Simulation summary

When the step along [010] on the Al-terminated (100) surface of nickel monoaluminide (space group Pm-3m, No. 221) (vicinal (501), terrace width = 14.3 Å, step height = 1 layer, unreconstructed, minimum-energy edge termination (PBEsol, midpoint μ), CN_min = 8 (Al), Al deficit vs bulk + terraces = 0.5 atoms/period) is calculated with LDA on rescaled PBEsol geometries (remark: such dipoles came out smaller than the few measured ones), the step-edge dipole p_step per unit cell along the step (positive if the work function drops) is -0.150 D.
We ran scalar-relativistic PBE0 on a pair of neutral Na and Hf atoms in vacuum (lowest state identified, atoms colliding head-on, vs. initial relative kinetic energy) (remark: not checked against measurements; lacks spin-orbit coupling, which matters here) and found that its r_min at 1 eV is 2.288 Å, its r_min at 3 eV is 1.946 Å, its r_min at 10 eV is 1.577 Å, its r_min at 30 eV is 1.285 Å and its r_min at 100 eV is 0.979 Å.
When the gas-phase reaction SiH3(OMe) → SiH3 + OMe is calculated with a collision-limit estimate on PBE0-D3(BJ) (remark: not checked against measurements), the log10 of the upper-bound first-order rate constant (s⁻¹) in the high-pressure limit at 200 °C is -29.2, the log10 of the upper-bound first-order rate constant (s⁻¹) in the high-pressure limit at 300 °C is -21.0 and the log10 of the upper-bound first-order rate constant (s⁻¹) in the high-pressure limit at 400 °C is -15.2.
When the reaction Si-O + H2O → Si-OH + H-O of one molecule with one Si-O bond in glassy CaMgSi2O6 (for one 1.7 Å Si–O bond chosen for its low-energy transition state, attacked Si coordinated by 5 O, leaving O by 2 Si, Si–O–Si angle 126°) is calculated with rev-vdW-DF2 on r²SCAN+rVV10 geometries (remark: barely checked against measurements; a learned potential made the glass; other bonds change too; probably about 0.2 eV too low, to judge by coupled cluster on molecules; the search is unsure in glasses with a metal; includes the molecule's move from another atom, where it may react more easily), the activation energy relative to the molecule's lowest-energy state next to the bond is 0.31 eV.
We ran HISS on nitrogen substituting for oxygen in amorphous InGaZnO4 generated with a cooling rate of 3 K/ps (O site, first coordination shell in the undefected structure: 2 Ga (1.84, 1.86 Å) + 1 In (2.20 Å)) (remark: a learned potential made the glass; not checked against measurements, and a related check on crystals missed; one site in one model; includes a lasting rearrangement of the glass) and found that its (+/-) transition level below the conduction band is 1.70 eV and its (+/-) transition level above the valence band is 1.96 eV.
When the reaction AlMe2(OiPr) → C5H12AlO* + H* (by C-H scission, on the surface's metal atoms; AlMe2(OiPr) = isopropoxodimethylaluminium) on bare TiN(100) (1.16 nm² cell, gas at 10 Pa) is calculated with transition-state theory on optB88-vdW//r²SCAN+rVV10 (remark: r2SCAN+rVV10 missed its lab check on sticking probabilities; assumes that the H is carried off), the log10 of the site-normalized net reaction rate in s⁻¹ at 150 °C, with competing channels neglected is -8.7, the log10 of the site-normalized net reaction rate in s⁻¹ at 250 °C, with competing channels neglected is -4.7, the log10 of the site-normalized net reaction rate in s⁻¹ at 350 °C, with competing channels neglected is -1.9 and the log10 of the site-normalized net reaction rate in s⁻¹ at 450 °C, with competing channels neglected is 0.1.
When a polar Pca2_1 Hf0.5Zr0.5O2(001) slab between two CoAl(110) electrodes held at the same potential (8 cation planes thick, ordered alloy, CsCl-type CoAl strained to fit the film, abrupt single-domain model, polarization counted from cubic fluorite, polarized from bottom to top, with one O moved from the film's outermost layer into the electrode at the top interface, one per 79 Å², neutral cell) is calculated with RPBE on r²SCAN+rVV10 geometries (remark: not checked against measurements; the electrode is strained by up to 6.9%; an unfinished lab check has two electrodes in the wrong order), the film-to-electrode O transfer energy ΔE is 2.98 eV.
We ran optB88-vdW//rev-vdW-DF2 on NiI2/NiSi(111) with mixed Ni/Si termination (remark: the same calculation in rev-vdW-DF2 missed its lab check; some starts fell apart, so it may be short-lived) and found that its adsorption energy E_ads (negative = bound) is -4.19 eV and its formation energy w.r.t. Ni(s) + HI(g) + H2(g) is -3.46 eV.
We ran PBEsol on rescaled r²SCAN geometries on a freestanding NW (wire axis ∥ [110], D = 0.81 nm) of cobalt monosilicide (space group P213, No. 198) (30 atoms/cell, cell formula Co15Si15, 300 K, I ∥ wire axis) (remark: not checked against measurements; very sensitive to the Fermi level) and found that its Sharvin conductance at a Fermi-level offset of -0.2 eV is 1.49 G₀, its Sharvin conductance at a Fermi-level offset of -0.1 eV is 1.36 G₀, its Sharvin conductance at a Fermi-level offset of +0.1 eV is 1.90 G₀ and its Sharvin conductance at a Fermi-level offset of +0.2 eV is 2.30 G₀.
We ran RPBE//rev-vdW-DF2 on the dissociation step cyclo[C(CH2CH3)(SiI3)CHCHCHCH]_ads → CpEt_ads + SiI3_ads on the CoSi2(111) slab terminated by Si and found that its energy of the activated complex relative to the reactant in the gas phase is 1.71 eV.
When the etch step (*Ge)2SiCl2 + HCl(g) → (*Ge)SiCl3 + *GeH (HCl breaking the Si-Ge back bond; once the site has reacted with 1 HCl) on (100) surface of Si0.5Ge0.5 in the 2×1 reconstruction with one Cl at each end of every dimer (1.22 nm² slab cell, reaction at the Si with starting bonds of 2.05 and 2.07 Å to Cl and 2.40 and 2.41 Å to Ge, of which the 2.41 Å one is cleaved) is calculated with transition-state theory on r²SCAN+rVV10 (remark: this method missed its lab check on barriers; includes the strain of a crowded layer; one random arrangement of the alloy), the log₁₀[r(1 Torr, 25 °C)/s⁻¹] for reaction from the gas phase (r per free site) is -20.4, the log₁₀[r(1 Torr, 250 °C)/s⁻¹] for reaction from the gas phase (r per free site) is -10.6, the log₁₀[r(1 Torr, 600 °C)/s⁻¹] for reaction from the gas phase (r per free site) is -5.3, the log base 10 of the per-second reaction rate constant of the adsorbed species at 25 °C is -14.7 and the log base 10 of the per-second reaction rate constant of the adsorbed species at 250 °C is -4.0.
When a random hcp Ru0.833Rh0.167 alloy is calculated with r2SCAN, the lattice parameter a is 2.704 Å, the lattice constant c is 4.273 Å, the average Rh-Rh bond length is 2.694 Å, the average Rh-Ru nearest-neighbor distance is 2.682 Å and the average Ru-Ru bond length is 2.672 Å.
When a full inhibitor layer of octylphosphonic acid (bound by OctPO3H2 → PC8H18O3* + ½ H2) on bare Mo(110) (1.54 nm² cell, 5.9 molecules per nm²) is calculated with r²SCAN+rVV10 (remark: this method missed its lab check on layers' densities and losses), the mean ΔE_r per molecule is -3.20 eV and the energy change on re-adsorption of the most loosely bound inhibitor molecule is -2.53 eV.
We ran rev-vdW-DF2 on I atom transfer from adsorbed AlCl2I to the Al-terminated Al3Ta(110) surface, leaving AlCl2* and found that its Al-I bond length in the transition state (breaking bond) is 4.90 Å, its transition-state imaginary-mode wavenumber with immobile slab atoms, sign dropped is 18 cm-1, its net charge on the adsorbate at the saddle point (Bader partitioning) is -1.09 e and its ZPVE correction to the forward barrier height is -0.01 eV.
We ran rev-vdW-DF2 on solid Ti(C5Me5)(C3H3N2)3 (C3H3N2 has SMILES c1cn[n-]c1) (molecular crystal, space group C2/c, 4 formula units per primitive cell) and found that its mean Ti–N bond distance is 2.077 Å, its mean Ti–C bond distance is 2.382 Å, its shortest N···H contact between neighbouring molecules is 2.35 Å, its nearest H–H distance between neighbouring molecules is 2.10 Å, its shortest C···H contact between neighbouring molecules is 2.70 Å and its shortest Ti···C contact between neighbouring molecules is 3.90 Å.
We ran HISS on the complex formed by H at an interstitial site and F substituting for O in monoclinic hafnia (3-coordinate O site, mean O–Hf bond length 2.08 Å, spin-only moments 1 μB (charge +1) and 0 μB (charge 0), charge 0 in a higher-lying local minimum) (remark: one charge is never the lowest (negative U)) and found that its mass-weighted structural difference ΔQ = (Σ m_i ΔR_i²)^½ between charge states +1 and 0 is 2.36 amu^½ Å and its largest single-atom relaxation between charge states +1 and 0 is 0.12 Å.
We ran r2SCAN on an O atom (bonded to 2 In and 1 Ga; 3.32 Å from the defect) at an O vacancy holding one H (charge -1; as H on metal; the missing O was bonded to 3 In and 1 Ga; nearest metals Ga at 1.3 Å, In at 1.7 Å, In at 2.6 Å, In at 2.6 Å and In at 3.7 Å) in a-InGaO (In:Ga = 3:1) (remark: not checked against measurements; a learned potential made the glass; metals trap two of the electrons, and in HSE06 such forms are almost never as stable as charge +1; without the cell's charged background, about 0.2 eV higher per unit of positive charge; with the core hole its sign may differ) and found that its O 1s XPS binding energy shift (initial-state approximation) referenced to the mean of all O sites in the defect-free film is -0.28 eV and its initial-state O 1s core-level shift (CLS) from the same atom's binding energy in the pristine structure is 0.04 eV.
When the gas-phase dissociative ionization e⁻ + C2F4 → CF2⁺ + CF2 + 2 e⁻ (parent molecule: tetrafluoroethylene) is calculated with ωB97M-V//ωB97X-D3(BJ), the E_th (thermochemical, 0 K) is 14.19 eV.
When the band of the antisymmetric Si-N stretch of NH bonded to two Si (mixed with the Si-O stretch of OH bonded to Si; 2 modes per cell) on amorphous Si2N2O slab bearing 1.7 NH2, 3.4 OH and 3.4 NH per square nanometer of surface (1.2 nm² surface cell) is calculated with r²SCAN+rVV10 (remark: such values missed their lab check in r2SCAN+rVV10; one small patch, and a learned potential made the glass), the lowest harmonic frequency in the band is 903 cm-1 and the harmonic wavenumber of the highest mode in the band is 923 cm-1.
We ran r²SCAN-D4//ωB97X-D3(BJ) on the gas-phase dissociative electron attachment e⁻ + WCl5(SMe) → WCl5⁻ + SMe (remark: not checked against measurements) and found that its E_th (thermochemical, 0 K) is -1.50 eV.
We ran ωB97X-D3(BJ) on gaseous CI2 (name: diiodomethylene) and found that its C(center)–I(ligand) distance is 2.059 Å and its I–C–I valence angle is 111 deg.
We ran optB88-vdW//rev-vdW-DF2 on the transfer of one chlorine atom from adsorbed MoOCl to the Mo/N-terminated β-Mo2N(001) surface to leave adsorbed MoO (remark: this method puts whole depositions too far uphill) and found that its reaction energy for separately adsorbed reactants and products is 0.89 eV.
When Bi substituting for Si in 4H-silicon carbide (space group P63mc, No. 186) (4H polytype, Si(h) site, q = +1, no phonon-carrier scattering, defect concentration 1×10²⁰ cm⁻³, directionally averaged) is calculated with r²SCAN + T-matrix and Boltzmann transport (remark: this method missed its lab check on dopants that give free carriers; the defect's scattering is probably a little low), the κ_lat at 300 K with boundary scattering (L = 20 nm) is 25.8 W/m-K, the κ_lat at 300 K with boundary scattering (L = 100 nm) is 55.0 W/m-K and the κ_lat at 300 K with boundary scattering (L = 1000 nm) is 83.8 W/m-K.
When gaseous PO2(OH)⁺ (doublet, cation of: hydroxodioxophosphorus) is calculated with ωB97X-D3(BJ), the maximum Hirshfeld spin population on a single terminal O atom bonded to the central P is 0.83 and the Hirshfeld ρ_s(OH ligand) is 0.02.
We ran PBEsol (partly with r²SCAN force constants) + T-matrix and Boltzmann transport on Sn substituting for Ga in α-gallium(III) oxide (space group R-3c, No. 167) (defects of charge +1 at 1×10²⁰ cm⁻³, no scattering by free electrons or holes, mean over crystal directions) (remark: the same calculation in r2SCAN missed its lab check on dopants that give free carriers; the defect's scattering is probably a little low) and found that its thermal conductivity (lattice part, 200 K) is 24.6 W/m-K, its thermal conductivity (lattice part, 400 K) is 10.6 W/m-K and its thermal conductivity (lattice part, 600 K) is 6.94 W/m-K.
When V_O–F complex near the a-HfO2/a-InGa3Zn2O8 interface (z = 2.0 Å into amorphous HfO2, with z = 0 at interface 1) is calculated with r2SCAN (remark: one site in one model; includes a wider rearrangement of the stack; a lower structure may be missing; not checked against measurements), the ΔE_pass relative to F2 molecules, E_F at mid-gap of a-InGa3Zn2O8 (negative = exothermic) is -2.51 eV and the passivation reaction energy with HF as source and 1/2 H2 as by-product, E_F at mid-gap of amorphous InGa3Zn2O8 (negative if exothermic) is 0.31 eV.
We ran r²SCAN+rVV10 on wurtzite Al0.67Sc0.33N with La on 8.33% of the cation sites ((0001) film at -3% biaxial strain, one quasi-random Al28Sc16La4N48 cell, single domain) (remark: this method missed its lab check) and found that its d33,f along the film normal is 6.65 pm/V.
We ran PBEsol on HSE06 geometries on Ag substituting for Si in low quartz (silicon dioxide) (charge 0, spin 1/2, about C2 symmetry, nucleus: Si with 4 O at 1.61 to 1.65 Å, 1.65 Å from the atom with the most spin, mean of 2 alike) (remark: HSE06, which gave the structure, may spread the hole too far; the isotropic part lacks core polarization) and found that its isotropic HFCC of ²⁹Si is 14.2 MHz and its b(²⁹Si) (A∥ = a + 2b) is -1.29 MHz.
When gas-phase negative ion formation via e⁻ + BHF2 → BHF + F⁻ is calculated with r²SCAN-D4//ωB97X-D3(BJ) (remark: not checked against measurements), the E_th (thermochemical, 0 K) is 3.96 eV.
When the elementary step CH3C(O)CC(CH)O* + * → CH2C(O)CC(CH)O* + H* on Ir(211) is calculated with rev-vdW-DF2 (remark: not checked against measurements), the reaction energy for separately adsorbed reactants and products is -0.44 eV.
When Br bound to the Cu vacancy in copper dialuminide (space group I4/mcm, No. 140) (Br surrounded by 6 Al and 2 Cu, one Al transferred from the Al to the Cu sublattice, including the cost of creating the vacancy, Br from HBr decomposition with H2 evolution, removed Cu relative to the pure element) is calculated with PBEsol on rescaled r²SCAN geometries (remark: not checked against measurements), the solution energy without ZPE correction is 2.87 eV and the energy of dissolution (r2SCAN ZPVE included) is 2.87 eV.
When a pair of neutral Ca and Sn atoms in vacuum (spin-polarized (unrestricted), lowest state found) is calculated with scalar-relativistic r²SCAN, the mean-square total spin ⟨S²⟩ at a distance of 1.2 Å is 0.00, the mean-square total spin ⟨S²⟩ at a distance of 1.3 Å is 0.00, the mean-square total spin ⟨S²⟩ at a distance of 1.4 Å is 0.00, the mean-square total spin ⟨S²⟩ at a distance of 1.5 Å is 0.00, the mean-square total spin ⟨S²⟩ at a distance of 1.6 Å is 0.00 and the mean-square total spin ⟨S²⟩ at a distance of 1.8 Å is 0.00.